DFT results

AlB2GaP4 (Pm) | PET-OMat-S (machine-learned potential) | lowest q = 0 optical phonon frequency ν_opt (minus sign if imaginary) 83.37 1/cm